Calculated properties

3-fold VO beside both dopants in (Al, Mg) co-doped polar HfO₂ with Δμ(O) = −2 eV | HSE (remark: Fermi level 2 eV below the conduction edge) | formation energy 1.45 eV